At the DD-PBE0 on HSE06 geometries level, F on O's site next to Nb on Hf's site in monoclinic HfO2 [P21/c] (charge +1, spin 1/2, on the O site with 3 Hf at a mean 2.08 Å, about C1 symmetry, nucleus: O with 1 Nb at 2.08 Å and 3 Hf at 2.17 to 2.28 Å, 2.08 Å from the atom with the most spin) shows an a_iso(¹⁷O) of 2.19 MHz, a ¹⁷O anisotropic HFCC A_aniso (A∥ = A_iso + 2A_aniso) of -4.12 MHz, a ¹⁷O CQ of -1.63 MHz and a Voronoi spin population of the atom of 0.031 electrons. According to RPBE//rev-vdW-DF2, the reaction Si3H8* → SiH3SiH2SiH2* + H* on Ni-terminated δ-Ni2Si(100) (axes b < a < c) precovered with 5.7 Cl per nm² (slab area 1.05 × 10⁻¹⁴ cm² per cell) (remark: an adsorbate has partly split) has a reverse activation barrier from the separately adsorbed products of 0.93 eV. According to DFT-r2SCAN, InAlP2:Si (P-4m2, [Si] = 3.4×10²⁰ cm⁻³, 3.12% of In sites) (ordered alloy, neutral dopants in a periodic supercell, undoped r2SCAN lattice parameters, without SOC) (remark: not checked against measurements; the sampled k-points may miss some valleys) has an EF − E_CBM of 0.155 eV. According to DFT-HSE06, HfO2 with the monoclinic P21/c structure and dual cation substitution by Sc (6.25%) and P (6.25%) (fully relaxed, single Hf28Sc2P2O64 SQS) (remark: not checked against measurements) has a min(apc, bpc, cpc) of 5.140 Å, an intermediate axis length of the pseudocubic unit cell of 5.164 Å and a longest pseudocubic lattice constant of 5.351 Å. According to RPBE on r2SCAN geometries, substitutional Hf on the Ta site in amorphous Cu50Ta50 (averaged over sites) (remark: not checked against measurements; a learned potential made the glass; only 1 site gave a value; sites were chosen for an easy hop of the host's atom) has a dopant–vacancy pair binding energy, adjacent Ta vacancy, positive if attractive of 0.70 eV and a migration barrier into a neighboring Ta vacancy of 0.16 eV. According to r2SCAN+rVV10//rev-vdW-DF2, the reaction 5 Mo(CO)6(g) + 6 SiH3Cl(g) → Mo5Si3(s) + 3 SiCl2(g) + 30 CO(g) + 9 H2(g) (remark: this method missed its lab check, putting depositions too far uphill) has a reaction energy (electronic) of 27.46 eV, a Gibbs free energy of reaction at 200 °C and 1 bar partial pressure of each gas of 5.04 eV, a Gibbs free energy of reaction at 300 °C and 1 bar partial pressure of each gas of 0.80 eV and a Gibbs free energy of reaction at 400 °C and 1 bar partial pressure of each gas of -3.40 eV. According to ωB97M-V//r2SCAN+rVV10, the reaction Mg(tfac)* + F* + Htfac(g) → Mg(tfac)2* + HF(g) (tfac = trifluoroacetylacetonate) at a top Mg atom (originally bonded to 5 F) on MgF2 (110) (periodic surface cell, 1.58 nm² in area) (remark: not checked against measurements; a state may be metastable) has an energy change on ligand uptake of 0.38 eV. At the r2SCAN+rVV10 level, the etch step *RuBr + *Br → RuBr2(g) (the Ru is an adatom, and takes Br from the terrace) on RuAl(110) with 1.0 Br per nm² on its terrace (1.00 nm² cell) (remark: r2SCAN+rVV10's magnetism here may be an artefact) shows a ruthenium-bromine distance in the transition-state geometry, for the bond that forms of 3.37 Å, an Al-Br separation at the saddle point (bond broken in the reaction) of 2.83 Å, a r‡(Ru-Br), shorter of two cleaved bonds of 2.56 Å, a r‡(Ru-Br), longer of two cleaved bonds of 2.63 Å and an ω_imag at the TS, lower bound on its absolute value of 45 cm^-1. According to DFT-HSE06, a defect pair of zirconium-site tantalum and zirconium-site calcium (Ta(Zr)–Ca(Zr)) in m-ZrO2 (charge 0, spin 1/2, about C1 symmetry, nucleus: O with 2 Zr at 2.01 Å and 1 Ca at 2.31 Å, 2.89 Å from the atom with the most spin) (remark: this charge is never the stable one) has a ¹⁷O principal hyperfine coupling constant (smallest in magnitude) of 0.62 MHz, an intermediate-magnitude principal value of the ¹⁷O hyperfine tensor of 0.78 MHz, a principal component of A(¹⁷O) with the largest absolute value of -10.7 MHz and a core contribution to the ¹⁷O Fermi contact term of 3.04 MHz. At the DFT-r2SCAN level, an In atom (bonded to 6 O at 2.09 to 2.36 Å) (the higher in coupling of 2 such) in a-InGaZnO (In:Ga:Zn = 3:2:1) (quenched structure 5, no defects) (remark: such values missed their lab check, which had only other elements; a learned potential made the glass) shows a ¹¹⁵In nuclear quadrupole coupling constant (C_Q) of -210 MHz and a η (EFG) of 0.74. At the RPBE on r2SCAN geometries level, Zn migration by the vacancy mechanism in Ti3SiC2 [P63/mmc] (on Si's site, paired with a vacancy of Si) (remark: the same calculation in r2SCAN missed its lab check; diffusion in real samples may be far faster) shows an activation energy of diffusion with equilibrium vacancies, referenced to bulk Si of 2.76 eV. At the DFT-r2SCAN level, an O atom (bonded to 2 In and 2 Zn; 3.22 Å from the defect) at an O vacancy with one H 3.5 Å away (charge -1; as H on metal; the missing O was bonded to 3 In and 1 Ga; the metals nearest to the vacant site are In at 1.6 Å, In at 1.8 Å, In at 2.2 Å, Zn at 3.5 Å and Ga at 3.6 Å) in amorphous InGaZnO4 (remark: not checked against measurements; a learned potential made the glass; metals trap two of the electrons, and in HSE06 such forms are almost never as stable as charge +1; without the cell's charged background, about 0.2 eV higher per unit of positive charge; with the core hole its sign may differ) shows an O 1s BE shift (initial state only) vs. mean O BE of the defect-free film of 0.32 eV and an initial-state ΔBE(O 1s) vs. the same atom without the defect of -0.05 eV. At the DFT-HSE06 level, gallium-site titanium (Ti(Ga)) in 3C-GaP (charge 0, spin 1/2, about D2 symmetry, nucleus: P with 4 Ga at 2.35 to 2.36 Å, 5.97 Å from the atom with the most spin, mean of 4 alike) (remark: the isotropic part lacks core polarization) shows an eigenvalue of A(³¹P) closest to zero of 2.24 MHz, a ³¹P A-tensor principal component of second-largest magnitude of 2.34 MHz and a strongest principal phosphorus-31 hyperfine coupling of 3.57 MHz. According to RPBE-D3//r2SCAN+rVV10, SiHCl3 adsorbed on amorphous Al2O3 with 7.2 F per nm² (molecular adsorbate, areal density 0.90 nm⁻²) (remark: not checked against measurements; one small patch, and a learned potential made the glass; the surface is metastable, as it has a lower form; at best metastable, as a reacted form is lower in r2SCAN+rVV10) has an electronic adsorption energy ΔE_ads, exothermic negative of -0.58 eV. At the HSE06//r2SCAN+rVV10 level, the 2×1 dimer-reconstructed (100) face of Si0.5Ge0.5, with one H bonded to each dimer atom, once it has adsorbed 19.6 × 10¹⁴ O cm⁻² (periodic surface cell, 1.23 nm² in area) (remark: a rebuilt layer, which a real surface needn't reach; one random arrangement of the alloy; r2SCAN+rVV10 missed its lab check on level shifts) shows a lowest unoccupied eigenvalue of the upper half of the slab, aligned to the vacuum level of -3.91 eV. According to r2SCAN on HSE06 geometries, a defect pair of gallium-site tin and gallium-site calcium (Sn(Ga)–Ca(Ga)) in monoclinic Ga2O3 (charge +1, spin 1/2, on the Ga site with 6 O at a mean 2.00 Å and the Ga site with 6 O at a mean 2.00 Å, about C1 symmetry, nucleus: Ga with 6 O at 1.93 to 2.06 Å, 2.06 Å from the atom with the most spin) has a CQ(⁶⁹Ga) of 12.1 MHz and a Voronoi spin population of the atom of -0.006 electrons. According to DFT-HSE06, a defect pair of an oxygen-site vacancy and magnesium-site titanium (V(O)–Ti(Mg)) in rocksalt MgO (charge 0, spin 1, about C4v symmetry, nucleus: Ti with 5 O at 2.14 to 2.27 Å, part of the defect and with the most spin) (remark: transition-metal guests' couplings missed their lab check; the orbital term is left out, and may be large) has an axial component of the ⁴⁷Ti hyperfine tensor, (A∥ − a_iso)/2 of -7.34 MHz. According to transition-state theory on HSE06//r2SCAN+rVV10 with r2SCAN+rVV10's prefactor, one aluminum atom adsorbed on a 1T-phase HfSe2 monolayer (remark: the same calculation in r2SCAN+rVV10 missed its lab check on barriers; the program warned about an electronic state; may depend on the cell and k-mesh; only a scale, as the barrier is under 3 kT) has a hop frequency per pathway in the easiest direction at 400 °C of 1.9e+11 s⁻¹. At the DFT-PBEsol level, Ga2Se3 (monolayer, structure type α-In2Se3) (at -2% biaxial strain, in a form with sixfold metals and the middle anion off-centre, on the polar form's lattice) (remark: not checked against measurements; the gap closes away from the polar form, so it's sensitive to the k-mesh) shows an E − E_polar of 87.14 meV per 5-atom cell. According to RPBE, AlAs [F-43m, #216] ((001)[110] shear loading, all other σij = 0) has a τ_true at shear strain γ = 1.4% of 0.71 GPa, a τ_true at shear strain γ = 3.5% of 1.76 GPa, a τ_true at shear strain γ = 7% of 3.49 GPa, a τ_true at shear strain γ = 10.5% of 5.13 GPa, a τ_true at shear strain γ = 14% of 6.65 GPa and a τ_true at shear strain γ = 17.5% of 8.02 GPa. According to r2SCAN+rVV10, the etch step (*O)2SiF(OH) + HF(g) + NH3(g) → (*O)2SiF2 + H2O(g) + NH3(g) (HF replacing OH, with NH3 as the proton's relay) on a-SiO2 with 4.1 OH/nm² (Si site, starting bonds (Å): F 1.59, O 1.59, O 1.61, O 1.63, cell 1.45 nm²) (remark: a proton is already shared or passed in the adsorbed state; one patch of a glass that a learned potential made; one site of one small amorphous model; the reference surface relaxed to a lower form; the surface is metastable, as it has a lower form) has a zero-point contribution to E_coads of both molecules before reaction of 0.21 eV. At the RPBE on rescaled r2SCAN geometries level, B bound to the Al vacancy in Al2Pt [Fm-3m, #225] (B coordinated by 3 Pt and 3 Al) (remark: not checked against measurements; the lowest interstitial has a host atom off its site, which may take a high barrier to reach; in the undisturbed crystal it would dissolve less, bind to vacancies much more strongly and perhaps move faster) shows an interstitial B–vacancy binding energy without zero-point correction (positive = attractive) of 0.91 eV and a vacancy trap binding energy for the boron interstitial (attraction positive, r2SCAN ZPVE included) of 0.92 eV. According to rev-vdW-DF2, CH3OH adsorbate on Ru(0001) predosed with 1.3 dmpd per square nanometre (1.59 nm² cell, dmpd: 2,4-dimethylpentadienyl) has a shortest O-Ru distance (adsorbate O, surface Ru) of 2.32 Å, an internal C-H bond length of the adsorbate of 1.10 Å, an internal C-O bond length of the adsorbate of 1.45 Å and an internal O-H bond length of the adsorbate of 0.99 Å. According to r2SCAN+rVV10//rev-vdW-DF2, CH3CHCH2 adsorbed on the Al-terminated Ni2Al3(10-11) surface (remark: the same calculation in rev-vdW-DF2 missed its lab check) has an adsorbate binding energy (negative = attractive) of -1.66 eV and an energy of formation from CH4(g) and H2(g) of 1.51 eV.